Simulation summary

Compound & Space group & Functional & Result \\
\hline
Ag$_{11}$Ba$_{3}$ & Immm & r²SCAN & ħω_p (intraband, unscreened) 4.03 eV; lowest principal unscreened plasma frequency 3.50 eV; energy of the lowest plasmon mode 7.63 eV; localised surface plasmon Q factor (−ε$_{1}$/ε$_{2}$) for 633 nm light 0.75; solar absorptance α$_{s}$ (opaque) 35 %; visible light transmission (VLT) through a 10 nm film 38 % \\
Ir$_{3}$Sc$_{2}$Si & R$\bar{3}$m & r²SCAN & ħω_p (intraband, unscreened) 4.06 eV; lowest principal unscreened plasma frequency 3.40 eV; energy of the lowest plasmon mode 19.32 eV; localised surface plasmon Q factor (−ε$_{1}$/ε$_{2}$) for 633 nm light 0.03; solar absorptance α$_{s}$ (opaque) 40 %; visible light transmission (VLT) through a 10 nm film 19 % \\
Pd$_{2}$Ni$_{3}$W & Cmmm & r²SCAN & ħω_p (intraband, unscreened) 3.13 eV; lowest principal unscreened plasma frequency 2.82 eV; localised surface plasmon Q factor (−ε$_{1}$/ε$_{2}$) for 633 nm light 0.03; solar absorptance α$_{s}$ (opaque) 33 %; visible light transmission (VLT) through a 10 nm film 10 %; width of the hyperbolic region 0.00 eV \\
Pt$_{3}$RhNb & Cmcm & r²SCAN & ħω_p (intraband, unscreened) 3.47 eV; lowest principal unscreened plasma frequency 2.93 eV; solar absorptance α$_{s}$ (opaque) 35 %; visible light transmission (VLT) through a 10 nm film 10 %; width of the hyperbolic region 0.00 eV; average interband dielectric loss factor ε″ over the 800–2500 nm band 55 \\
Sc2Pt3In & P-3m1 & r²SCAN & ħω_p (intraband, unscreened) 4.74 eV; lowest principal unscreened plasma frequency 4.68 eV; energy of the lowest plasmon mode 12.18 eV; localised surface plasmon Q factor (−ε$_{1}$/ε$_{2}$) for 633 nm light 1.2; solar absorptance α$_{s}$ (opaque) 33 %; visible light transmission (VLT) through a 10 nm film 54 % \\
Sc$_{6}$Ge$_{2}$BiTe$_{3}$ & C2/m & r²SCAN & ħω_p (intraband, unscreened) 2.73 eV; lowest principal unscreened plasma frequency 2.48 eV; energy of the lowest plasmon mode 16.18 eV; threshold photon energy ħω_ib for interband absorption 0.58 eV; solar absorptance α$_{s}$ (opaque) 58 %; visible light transmission (VLT) through a 10 nm film 35 % \\
Y$_{6}$P$_{2}$Se$_{3}$S & C2/m & r²SCAN & ħω_p (intraband, unscreened) 3.79 eV; lowest principal unscreened plasma frequency 3.08 eV; energy of the lowest plasmon mode 2.13 eV; width of the transparency window above the plasmon 0.00 eV; localised surface plasmon Q factor (−ε$_{1}$/ε$_{2}$) for 633 nm light 0.59; solar absorptance α$_{s}$ (opaque) 48 % \\
TbTl3 & Pm-3m & r²SCAN & ħω_p (intraband, unscreened) 6.42 eV; energy of the lowest plasmon mode 10.99 eV; localised surface plasmon Q factor (−ε$_{1}$/ε$_{2}$) for 633 nm light 0.96; solar absorptance α$_{s}$ (opaque) 24 %; visible light transmission (VLT) through a 10 nm film 24 %; average interband dielectric loss factor ε″ over the 800–2500 nm band 49 \\
Au$_{2}$AgCa & Pmmn & r²SCAN & ħω_p (intraband, unscreened) 5.66 eV; lowest principal unscreened plasma frequency 5.23 eV; energy of the lowest plasmon mode 10.11 eV; localised surface plasmon Q factor (−ε$_{1}$/ε$_{2}$) for 633 nm light 1.5; solar absorptance α$_{s}$ (opaque) 26 %; visible light transmission (VLT) through a 10 nm film 38 % \\
AgCuZr$_{4}$ & P4/mmm & r²SCAN & ħω_p (intraband, unscreened) 3.26 eV; lowest principal unscreened plasma frequency 2.89 eV; energy of the lowest plasmon mode 13.18 eV; solar absorptance α$_{s}$ (opaque) 40 %; visible light transmission (VLT) through a 10 nm film 18 %; width of the hyperbolic region 0.00 eV \\
Ga$_{5}$CuMo$_{2}$ & Cmmm & r²SCAN & ħω_p (intraband, unscreened) 1.87 eV; lowest principal unscreened plasma frequency 1.71 eV; energy of the lowest plasmon mode 16.67 eV; solar absorptance α$_{s}$ (opaque) 52 %; visible light transmission (VLT) through a 10 nm film 18 %; width of the hyperbolic region 0.00 eV \\
NiTeS & P3m1 & r²SCAN+rVV10 & ħω_p (intraband, unscreened) 4.35 eV; lowest principal unscreened plasma frequency 4.26 eV; energy of the lowest plasmon mode 20.41 eV; localised surface plasmon Q factor (−ε$_{1}$/ε$_{2}$) for 633 nm light 0.33; solar absorptance α$_{s}$ (opaque) 37 %; visible light transmission (VLT) through a 10 nm film 20 % \\
Nb2Ru & P-3m1 & r²SCAN & ħω_p (intraband, unscreened) 5.04 eV; lowest principal unscreened plasma frequency 4.82 eV; energy of the lowest plasmon mode 10.89 eV; localised surface plasmon Q factor (−ε$_{1}$/ε$_{2}$) for 633 nm light 0.14; solar absorptance α$_{s}$ (opaque) 34 %; visible light transmission (VLT) through a 10 nm film 9 % \\
ZnPd$_{3}$Ca$_{4}$ & I4/mcm & r²SCAN & ħω_p (intraband, unscreened) 2.86 eV; energy of the lowest plasmon mode 7.27 eV; localised surface plasmon Q factor (−ε$_{1}$/ε$_{2}$) for 633 nm light 0.80; solar absorptance α$_{s}$ (opaque) 37 %; visible light transmission (VLT) through a 10 nm film 42 %; width of the hyperbolic region 0.00 eV \\
Ga$_{2}$RuSr & R$\bar{3}$m & r²SCAN & ħω_p (intraband, unscreened) 4.52 eV; lowest principal unscreened plasma frequency 1.31 eV; energy of the lowest plasmon mode 4.18 eV; width of the transparency window above the plasmon 0.00 eV; localised surface plasmon Q factor (−ε$_{1}$/ε$_{2}$) for 633 nm light 0.82; solar absorptance α$_{s}$ (opaque) 40 % \\
Pt$_{2}$Y$_{3}$Ge$_{3}$ & Cmcm & r²SCAN & ħω_p (intraband, unscreened) 2.84 eV; lowest principal unscreened plasma frequency 2.14 eV; energy of the lowest plasmon mode 15.45 eV; solar absorptance α$_{s}$ (opaque) 51 %; visible light transmission (VLT) through a 10 nm film 29 %; width of the hyperbolic region 0.00 eV \\